r²SCAN gives Pd2Pt8Ga (space group C2/m) a Pd 4d orbital occupancy per atom of 9.3, a Pd 4d-band center vs. E_F (occupied states) of -2.74 eV, a Pt 5d orbital occupancy per atom of 8.9, a Pt 5d-band center vs. E_F (occupied states) of -3.38 eV, a Ga 4s orbital occupancy per atom of 1.2 and a Ga 4s-band center vs. E_F (occupied states) of -7.85 eV.
r²SCAN predicts that La2RuSi2 (space group C2/m) has a La 5d orbital occupancy per atom of 2.2, a La 5d-band center vs. E_F (occupied states) of -2.02 eV, a La 4f orbital occupancy per atom of 0.2, a La 4f-band center vs. E_F (occupied states) of -1.57 eV, a Ru 4d orbital occupancy per atom of 7.4 and a Ru 4d-band center vs. E_F (occupied states) of -2.40 eV.
r²SCAN gives RaPa(PO4)2 (space group C2/c) an O 2p orbital occupancy per atom of 4.9 and a centre of gravity of the occupied O 2p states with respect to the top of the valence band of -5.79 eV.
r2SCAN+rVV10 predicts that C12H14CaN4O8 (space group C2/c) has a H 1s orbital occupancy per atom of 0.6 and a centre of gravity of the occupied H 1s states with respect to the top of the valence band of -5.37 eV.
r²SCAN gives GdPtGe2 (space group Immm) a Gd 5d orbital occupancy per atom of 2.2, a Gd 5d-band center vs. E_F (occupied states) of -3.08 eV, a Gd 4f orbital occupancy per atom of 7.1, a Gd 4f-band center vs. E_F (occupied states) of -5.63 eV, a Pt 5d orbital occupancy per atom of 8.9 and a Pt 5d-band center vs. E_F (occupied states) of -4.33 eV.
r²SCAN predicts that Ba3In2Si3 (space group Cmcm) has a Si 3p orbital occupancy per atom of 3.5 and a Si 3p-band center vs. E_F (occupied states) of -2.01 eV.
r²SCAN gives Ir6MnRe (space group P4/mmm) a Re 5d orbital occupancy per atom of 5.8, a Re 5d-band center vs. E_F (occupied states) of -4.09 eV, a Mn 3d orbital occupancy per atom of 5.5, a Mn 3d-band center vs. E_F (occupied states) of -3.03 eV, an Ir 5d orbital occupancy per atom of 7.9 and an Ir 5d-band center vs. E_F (occupied states) of -3.76 eV.
r²SCAN predicts that Ag3Ti4 (space group I4/mmm) has a Ti 3d orbital occupancy per atom of 2.9, a Ti 3d-band center vs. E_F (occupied states) of -1.36 eV, an Ag 4d orbital occupancy per atom of 9.8 and an Ag 4d-band center vs. E_F (occupied states) of -5.19 eV.
r2SCAN+U gives CoCu3F8 (space group P1) a Cu 3d orbital occupancy per atom of 9.1, a centre of gravity of the occupied Cu 3d states with respect to the top of the valence band of -3.82 eV, a Co 3d orbital occupancy per atom of 7.1, a centre of gravity of the occupied Co 3d states with respect to the top of the valence band of -2.09 eV, a F 2p orbital occupancy per atom of 5.7 and a centre of gravity of the occupied F 2p states with respect to the top of the valence band of -4.02 eV.
r2SCAN+rVV10 gives Cs3TlNp2Se6 (space group C2/m) a Cs 5p orbital occupancy per atom of 6.0, a centre of gravity of the occupied Cs 5p states with respect to the top of the valence band of -8.79 eV, a Tl 6s orbital occupancy per atom of 1.9, a centre of gravity of the occupied Tl 6s states with respect to the top of the valence band of -4.15 eV, a Tl 6p orbital occupancy per atom of 1.0 and a Np 6d orbital occupancy per atom of 2.3.
r²SCAN gives CuCo5S8 (space group F-43m) a Cu 3d orbital occupancy per atom of 9.6, a Cu 3d-band center vs. E_F (occupied states) of -2.64 eV, a Co 3d orbital occupancy per atom of 7.6, a Co 3d-band center vs. E_F (occupied states) of -2.01 eV, a S 3p orbital occupancy per atom of 4.6 and a S 3p-band center vs. E_F (occupied states) of -4.08 eV.
r²SCAN predicts that strontium sulfoapatite (O24P6SSr10) has a P 3p orbital occupancy per atom of 1.0, a centre of gravity of the occupied P 3p states with respect to the top of the valence band of -5.73 eV, an O 2p orbital occupancy per atom of 5.1, a centre of gravity of the occupied O 2p states with respect to the top of the valence band of -3.41 eV, a S 3p orbital occupancy per atom of 5.4 and a centre of gravity of the occupied S 3p states with respect to the top of the valence band of -0.25 eV.
r²SCAN predicts that MgPdZn11 (space group C2/m) has a Pd 4d orbital occupancy per atom of 9.6, a Pd 4d-band center vs. E_F (occupied states) of -3.87 eV, a Zn 3d orbital occupancy per atom of 10 and a Zn 3d-band center vs. E_F (occupied states) of -7.92 eV.
r2SCAN+U predicts that AcCs3Np2O9 (space group P-3m1) has a Cs 5p orbital occupancy per atom of 5.9, a centre of gravity of the occupied Cs 5p states with respect to the top of the valence band of -6.42 eV, an Ac 6d orbital occupancy per atom of 1.1, a centre of gravity of the occupied Ac 6d states with respect to the top of the valence band of -2.77 eV, an Ac 5f orbital occupancy per atom of 0.5 and a centre of gravity of the occupied Ac 5f states with respect to the top of the valence band of -2.14 eV.
r²SCAN gives Ge3Pd4Sr2Y (space group P-4m2) an Y 4d orbital occupancy per atom of 2.1, an Y 4d-band center vs. E_F (occupied states) of -2.46 eV, a Pd 4d orbital occupancy per atom of 9.3, a Pd 4d-band center vs. E_F (occupied states) of -3.45 eV, a Ge 4s orbital occupancy per atom of 1.5 and a Ge 4s-band center vs. E_F (occupied states) of -8.78 eV.
r²SCAN gives Cr3GeRh4 (space group I4/mmm) a Cr 3d orbital occupancy per atom of 4.9, a Cr 3d-band center vs. E_F (occupied states) of -1.91 eV, a Rh 4d orbital occupancy per atom of 8.3, a Rh 4d-band center vs. E_F (occupied states) of -2.79 eV, a Ge 4s orbital occupancy per atom of 1.4 and a Ge 4s-band center vs. E_F (occupied states) of -9.28 eV.